Relaxed structures from a DFT study of La on Zr's site next to W on Hf's site in HfZrO4 (Pc); polar orthorhombic phase, Hf and Zr in alternate (001) planes

They can include metastable forms, forms that only their symmetry keeps from distorting, and reference structures, such as a clean host or a free molecule. Many lattices were held, and may come from another functional. Learned potentials proposed many of the starting structures, and made any amorphous part.

A supercell with the defect (23 Hf, 1 La, 96 O, 1 W and 23 Zr atoms, charge -2, net moment 3 μB), relaxed in HSE06:
144
Lattice="-5.2731 -10.1022 5.0861 -5.25 5.0511 -10.1482 5.2808 -5.0511 -10.1641" pbc="T T T"
La -0.021 -1.336 -17.65
O -1.538 -5.009 -16.63
O -1.433 0.236 -16.38
O -0.715 -2.213 -15.563
Hf -2.428 -6.205 -15.247
Hf -2.412 -1.206 -15.156
W 0.464 -3.799 -15.002
O -3.798 -5.221 -13.97
O -1.142 -4.838 -14.003
O -3.834 -0.173 -13.973
O -1.187 0.219 -13.912
O -4.546 -7.898 -13.414
O -1.897 -7.193 -13.429
O -4.542 -2.874 -13.43
O 0.667 -2.915 -13.154
O -1.995 -2.089 -13.239
Zr -2.739 -8.862 -12.664
Zr -5.396 -6.225 -12.661
Zr -0.137 -6.212 -12.706
Zr -2.755 -3.868 -12.688
Zr 2.514 -3.87 -12.652
Zr -2.764 1.185 -12.702
Zr -0.157 -1.151 -12.643
O -1.344 -9.89 -11.416
O -4.033 -5.19 -11.412
O 1.248 -5.245 -11.394
O -1.379 -4.851 -11.421
O 3.888 -4.897 -11.439
O -4.005 -0.211 -11.442
O -1.388 0.206 -11.377
O -3.891 -10.121 -11.29
O -3.363 -7.799 -10.878
O -0.717 -7.237 -10.877
O -5.966 -2.201 -10.897
O -3.325 2.212 -10.949
O -5.965 -7.215 -10.84
O -3.325 -2.886 -10.819
O 1.97 -2.885 -10.799
O -0.67 -2.167 -10.78
Hf -2.427 -11.226 -10.15
Hf 0.194 -8.916 -10.168
Hf -2.425 -1.206 -10.154
Hf -5.057 1.125 -10.219
Hf -5.079 -8.89 -10.104
Hf -2.433 -6.191 -10.141
Hf 2.827 -6.232 -10.148
Hf -5.081 -3.858 -10.124
Hf 0.216 -3.876 -10.144
O -6.442 0.147 -8.952
O -1.205 -9.913 -8.887
O 1.415 -5.265 -8.883
O -3.831 -5.237 -8.883
O -6.457 -4.875 -8.878
O -1.19 -4.854 -8.89
O 3.988 -4.787 -8.94
O -3.818 -0.326 -8.902
O -1.184 0.172 -8.875
O -3.837 -10.302 -8.827
O -4.408 1.985 -8.541
O -1.949 -12.283 -8.357
O 0.636 -7.95 -8.352
O 3.24 -7.328 -8.438
O -7.183 -2.213 -8.389
O -4.557 -7.922 -8.312
O -7.18 -7.22 -8.345
O -1.95 -7.213 -8.337
O -4.58 -2.905 -8.297
O 0.726 -2.887 -8.329
O -1.912 -2.181 -8.312
Zr -2.78 1.119 -7.652
Zr -0.171 -11.297 -7.609
Zr 2.435 -8.957 -7.631
Zr -2.781 -8.915 -7.584
Zr -5.42 -6.222 -7.601
Zr -0.149 -6.233 -7.617
Zr -8.052 -3.852 -7.594
Zr -2.793 -3.857 -7.605
Zr 2.509 -3.9 -7.61
Zr -5.422 -1.153 -7.587
Zr -0.132 -1.203 -7.605
O -4.041 -10.283 -6.287
O 1.144 -10.278 -6.334
O -1.435 -9.93 -6.321
O -9.313 -5.233 -6.317
O -4.038 -5.236 -6.326
O 1.214 -5.226 -6.348
O -6.679 -4.871 -6.324
O -1.412 -4.869 -6.345
O -4.018 -0.167 -6.329
O -1.386 0.189 -6.32
O -3.376 2.328 -5.943
O -0.728 -12.311 -5.796
O -3.349 -7.908 -5.777
O 1.906 -7.907 -5.805
O -5.963 -7.238 -5.784
O -0.725 -7.247 -5.799
O -3.335 -2.862 -5.777
O -8.626 -2.824 -5.818
O 1.909 -2.836 -5.792
O -5.977 -2.214 -5.782
O -0.714 -2.194 -5.797
Hf -5.082 -8.921 -5.05
Hf 0.178 -8.918 -5.073
Hf -7.703 -6.233 -5.061
Hf -2.448 -6.218 -5.08
Hf -5.077 -3.869 -5.063
Hf 0.196 -3.877 -5.09
Hf -2.436 -1.171 -5.078
Hf 0.186 -13.983 -5.05
Hf -2.444 -11.288 -5.033
O -3.826 -10.279 -3.787
O -1.186 -9.92 -3.802
O -3.812 -5.237 -3.808
O -8.976 -5.109 -3.842
O -6.414 -4.874 -3.798
O -1.193 -4.878 -3.841
O -1.19 0.175 -3.817
O -3.799 -0.257 -3.748
O -4.556 -7.927 -3.254
O -7.178 -7.234 -3.271
O -1.926 -7.238 -3.285
O -4.568 -2.879 -3.262
O 0.707 -2.875 -3.287
O -1.914 -2.19 -3.284
O -1.934 -12.245 -3.21
Zr -0.154 -6.239 -2.568
Zr -2.783 -8.917 -2.519
Zr -5.413 -6.236 -2.527
Zr -2.791 -3.859 -2.541
Zr -0.147 -1.19 -2.532
O -4.029 -5.242 -1.258
O -1.414 -4.893 -1.308
O -4.044 -10.282 -1.246
O -1.417 -9.906 -1.245
O -3.36 -7.91 -0.721
O -5.989 -7.231 -0.697
O -3.374 -2.859 -0.742
O -0.725 -2.224 -0.737
Hf -2.46 -11.273 0.009
Hf -5.095 -8.922 0.01
Hf -2.445 -6.228 -0.008
O -3.836 -10.275 1.273
O -3.859 -5.262 1.254
O -4.59 -7.927 1.813

A supercell with the defect (23 Hf, 1 La, 96 O, 1 W and 23 Zr atoms, charge -2, net moment 1 μB), relaxed in HSE06:
144
Lattice="-5.2731 -10.1022 5.0861 -5.25 5.0511 -10.1482 5.2808 -5.0511 -10.1641" pbc="T T T"
La -0.011 -1.331 -17.657
O -1.535 -5.005 -16.651
O -1.44 0.186 -16.372
O -0.623 -2.253 -15.448
Hf -2.424 -6.186 -15.253
Hf -2.416 -1.216 -15.129
W 0.576 -3.762 -14.974
O -3.801 -5.225 -13.97
O -1.146 -4.811 -14.021
O -3.827 -0.18 -13.972
O -1.187 0.213 -13.903
O -4.551 -7.909 -13.409
O -1.906 -7.191 -13.434
O -4.538 -2.875 -13.433
O -2.013 -2.08 -13.219
O 0.585 -3.006 -13.091
Zr -2.743 -8.864 -12.657
Zr -5.398 -6.234 -12.664
Zr -0.16 -6.21 -12.707
Zr -2.75 -3.879 -12.691
Zr 2.47 -3.866 -12.724
Zr -2.765 1.186 -12.697
Zr -0.166 -1.166 -12.632
O 3.897 -4.897 -11.457
O -1.358 -9.914 -11.414
O 1.251 -5.26 -11.386
O -4.036 -5.196 -11.412
O -1.383 -4.86 -11.42
O -4.011 -0.216 -11.429
O -1.389 0.196 -11.381
O -3.899 -10.117 -11.28
O -3.367 -7.801 -10.872
O -0.73 -7.25 -10.872
O -5.972 -2.21 -10.9
O -3.324 2.207 -10.946
O -5.973 -7.235 -10.846
O -3.328 -2.893 -10.813
O 1.958 -2.874 -10.802
O -0.679 -2.166 -10.766
Hf 0.185 -8.922 -10.169
Hf 2.826 -6.216 -10.163
Hf 0.228 -3.878 -10.152
Hf -5.072 1.129 -10.228
Hf -2.443 -11.262 -10.132
Hf -5.081 -8.898 -10.095
Hf -2.435 -6.196 -10.134
Hf -5.082 -3.863 -10.124
Hf -2.43 -1.213 -10.149
O -6.441 0.138 -8.959
O -1.216 -9.904 -8.892
O 1.418 -5.266 -8.878
O -3.835 -5.24 -8.88
O -6.46 -4.879 -8.878
O -1.19 -4.855 -8.891
O 3.987 -4.785 -8.942
O -3.813 -0.34 -8.86
O -1.181 0.166 -8.887
O -3.851 -10.329 -8.816
O -4.423 1.98 -8.555
O 3.249 -7.325 -8.437
O -7.172 -2.209 -8.383
O -1.942 -12.237 -8.315
O 0.634 -7.952 -8.348
O -4.554 -7.927 -8.312
O -7.178 -7.224 -8.343
O -1.954 -7.211 -8.325
O -4.585 -2.908 -8.295
O 0.728 -2.896 -8.322
O -1.912 -2.185 -8.308
Zr -2.77 1.127 -7.68
Zr -0.172 -11.293 -7.603
Zr 2.434 -8.953 -7.648
Zr -2.781 -8.926 -7.585
Zr -5.417 -6.223 -7.6
Zr -0.15 -6.231 -7.616
Zr -8.056 -3.851 -7.594
Zr -2.796 -3.857 -7.605
Zr 2.506 -3.907 -7.604
Zr -5.43 -1.156 -7.575
Zr -0.134 -1.209 -7.61
O -4.046 -10.283 -6.288
O 1.151 -10.265 -6.333
O -1.432 -9.924 -6.318
O -9.304 -5.236 -6.319
O -4.038 -5.23 -6.322
O 1.209 -5.23 -6.34
O -6.673 -4.864 -6.326
O -1.417 -4.865 -6.342
O -1.391 0.183 -6.338
O -4.019 -0.071 -6.25
O -3.452 2.376 -6.062
O -0.714 -12.297 -5.774
O -3.346 -7.909 -5.777
O 1.94 -7.905 -5.802
O -5.963 -7.239 -5.792
O -0.714 -7.244 -5.792
O -8.621 -2.819 -5.822
O -3.349 -2.836 -5.787
O 1.91 -2.847 -5.785
O -5.972 -2.202 -5.778
O -0.717 -2.193 -5.792
Hf 0.18 -13.982 -5.058
Hf -5.08 -8.921 -5.052
Hf 0.178 -8.92 -5.071
Hf -7.703 -6.227 -5.07
Hf -2.446 -6.22 -5.078
Hf -5.078 -3.866 -5.057
Hf 0.192 -3.878 -5.086
Hf -2.43 -1.165 -5.067
Hf -2.444 -11.298 -5.036
O -3.825 -10.281 -3.788
O -1.183 -9.919 -3.799
O -3.813 -5.241 -3.808
O -8.981 -5.118 -3.838
O -6.419 -4.878 -3.801
O -1.191 -4.883 -3.838
O -1.193 0.162 -3.834
O -3.876 -0.313 -3.732
O -7.174 -7.241 -3.295
O -1.927 -7.243 -3.283
O 0.704 -2.883 -3.28
O -1.923 -2.192 -3.285
O -1.94 -12.249 -3.206
O -4.559 -7.93 -3.25
O -4.583 -2.902 -3.245
Zr -0.158 -6.246 -2.565
Zr -2.783 -8.924 -2.521
Zr -5.423 -6.237 -2.526
Zr -2.802 -3.858 -2.533
Zr -0.152 -1.184 -2.531
O -4.04 -5.253 -1.256
O -1.424 -4.903 -1.31
O -4.045 -10.291 -1.247
O -1.419 -9.915 -1.243
O -3.367 -7.915 -0.719
O -6.025 -7.259 -0.696
O -3.372 -2.87 -0.73
O -0.731 -2.23 -0.748
Hf -2.461 -11.279 0.01
Hf -5.096 -8.933 0.005
Hf -2.448 -6.233 -0.009
O -3.839 -10.279 1.273
O -3.863 -5.268 1.252
O -4.592 -7.931 1.81
